Calculations on Sc₂Pd₆B [Fm-3m, #225] with PET-MAD-S 1.6 (machine-learned potential) (remark: without LO-TO splitting) yield a maximum zone-center phonon frequency (no LO-TO splitting) of 562 cm⁻¹.
Calculations on Ti₅WRu₄ [P4/mmm, #123] with DFT (PBEsol) (remark: without LO-TO splitting) yield a maximum zone-center phonon frequency (no LO-TO splitting) of 366 cm⁻¹.
Calculations on CePdAs₂ [P4/nmm, #129] with PET-OMat-S (machine-learned potential) (remark: without LO-TO splitting) yield a maximum zone-center phonon frequency (no LO-TO splitting) of 191 cm⁻¹.
With SevenNet-l3i5 (machine-learned potential), we obtain for K₂TeF₂Cl₄ [I4/mmm, #139] (remark: without LO-TO splitting) a maximum zone-center phonon frequency (no LO-TO splitting) of 440 cm⁻¹.
With PET-MAD-S 1.6 (machine-learned potential), we obtain for AuTePSe [R3m, #160] (remark: without LO-TO splitting) a maximum zone-center phonon frequency (no LO-TO splitting) of 311 cm⁻¹.
With PET-MAD-S 1.6 (machine-learned potential), we obtain for Sn₂ZnSSe₂ [Cmc2₁, #36] (remark: without LO-TO splitting) a maximum zone-center phonon frequency (no LO-TO splitting) of 286 cm⁻¹.
Calculations on Fe₅Cd [Cmmm, #65] with MACE-MPA-0 (machine-learned potential) (remark: without LO-TO splitting) yield a maximum zone-center phonon frequency (no LO-TO splitting) of 279 cm⁻¹.
With PBEsol+U+SOC, we obtain for CuAl₃P₂S₂ [P-4m2, #115] (remark: without LO-TO splitting) a maximum zone-center phonon frequency (no LO-TO splitting) of 481 cm⁻¹.
Calculations on Re5Si [Cmmm] with r2SCAN meta-GGA (remark: without LO-TO splitting) yield a maximum zone-center phonon frequency (no LO-TO splitting) of 283 cm⁻¹.
Calculations on MnCu₂Ga [F-43m, #216] with DFT (PBEsol) (remark: without LO-TO splitting) yield a maximum zone-center phonon frequency (no LO-TO splitting) of 247 cm⁻¹.
With SevenNet-l3i5 (machine-learned potential), we obtain for Ba₂MnIn₂O₆ [R-3m, #166] (remark: without LO-TO splitting) a maximum zone-center phonon frequency (no LO-TO splitting) of 633 cm⁻¹.
Calculations on CrCu₃ [I4/mmm, #139] with SevenNet-l3i5 (machine-learned potential) (remark: not the ground state; without LO-TO splitting) yield a maximum zone-center phonon frequency (no LO-TO splitting) of 222 cm⁻¹.
Calculations on MnFe₂Ni₈ [C2/m, #12] with PET-OMat-S (machine-learned potential) (remark: without LO-TO splitting) yield a maximum zone-center phonon frequency (no LO-TO splitting) of 269 cm⁻¹.
Calculations on ZnSnO2 [Pmmn] with DFT (PBEsol) (remark: without LO-TO splitting) yield a maximum zone-center phonon frequency (no LO-TO splitting) of 500 cm⁻¹.
With PET-OMAD-S (machine-learned potential), we obtain for BaAgSn₆ [P4/mmm, #123] (remark: without LO-TO splitting) a maximum zone-center phonon frequency (no LO-TO splitting) of 138 cm⁻¹.
Calculations on Hg₃Sn₂S₂Te₃ [R3m, #160] with PET-OMat-S (machine-learned potential) (remark: without LO-TO splitting) yield a maximum zone-center phonon frequency (no LO-TO splitting) of 141 cm⁻¹.
With PET-MAD-S 1.6+D3(BJ) (machine-learned potential), we obtain for IAtCl2 [P-1] (remark: without LO-TO splitting) a maximum zone-center phonon frequency (no LO-TO splitting) of 277 cm⁻¹.
With HSE06 hybrid DFT, we obtain for CaYAg₂Sn₂ [P-3m1, #164] (remark: without LO-TO splitting) a maximum zone-center phonon frequency (no LO-TO splitting) of 194 cm⁻¹.
With PBEsol+D3(BJ), we obtain for Ca₂HgO₃ [P-3m1, #164] (remark: without LO-TO splitting) a maximum zone-center phonon frequency (no LO-TO splitting) of 487 cm⁻¹.
With PET-OMat-S+D3(BJ) (machine-learned potential), we obtain for C₄H₈N₁₀O₈ [P-1, #2] (at 2 GPa) (remark: without LO-TO splitting) a maximum zone-center phonon frequency (no LO-TO splitting) of 3367 cm⁻¹.
With MACE-MPA-0 (machine-learned potential), we obtain for Co5NiTe8 [F-43m] (remark: without LO-TO splitting) a maximum zone-center phonon frequency (no LO-TO splitting) of 238 cm⁻¹.
Calculations on Sc5SeP4 [R-3m] with MACE-MPA-0 (machine-learned potential) (remark: without LO-TO splitting) yield a maximum zone-center phonon frequency (no LO-TO splitting) of 339 cm⁻¹.
Calculations on HgMg₄S₅ [I-4, #82] with PET-OMat-S+D3(BJ) (machine-learned potential) (remark: without LO-TO splitting) yield a maximum zone-center phonon frequency (no LO-TO splitting) of 356 cm⁻¹.
With SevenNet-0 (machine-learned potential), we obtain for Co₅Ni₃Ru₂ [Amm2, #38] (remark: without LO-TO splitting) a maximum zone-center phonon frequency (no LO-TO splitting) of 271 cm⁻¹.
With PET-OMat-S (machine-learned potential), we obtain for SrMgGa₄ [P-6m2, #187] (remark: without LO-TO splitting) a maximum zone-center phonon frequency (no LO-TO splitting) of 190 cm⁻¹.
With r2SCAN meta-GGA, we obtain for RbLiIrF₆ [P312, #149] (remark: without LO-TO splitting) a maximum zone-center phonon frequency (no LO-TO splitting) of 607 cm⁻¹.
Calculations on Ta5Al [Cmmm] with MACE-MPA-0 (machine-learned potential) (remark: without LO-TO splitting) yield a maximum zone-center phonon frequency (no LO-TO splitting) of 261 cm⁻¹.
Calculations on Sc3Hf2TaCo6 [Cmmm] with SevenNet-l3i5 (machine-learned potential) (remark: without LO-TO splitting) yield a maximum zone-center phonon frequency (no LO-TO splitting) of 235 cm⁻¹.
With r2SCAN+D3(BJ), we obtain for C₁₈H₁₄O₂Se₂ [P-1, #2] (at 1 GPa) (remark: without LO-TO splitting) a maximum zone-center phonon frequency (no LO-TO splitting) of 3196 cm⁻¹.
With PET-OMat-S (machine-learned potential), we obtain for Fe3CoPt4Ni4 [Pmm2] (remark: without LO-TO splitting) a maximum zone-center phonon frequency (no LO-TO splitting) of 250 cm⁻¹.
With DFT (PBEsol), we obtain for Ag2Au5 [R-3m] (remark: without LO-TO splitting) a maximum zone-center phonon frequency (no LO-TO splitting) of 169 cm⁻¹.
With DFT (PBEsol), we obtain for Ir₂Si [Fm-3m, #225] (remark: without LO-TO splitting) a maximum zone-center phonon frequency (no LO-TO splitting) of 393 cm⁻¹.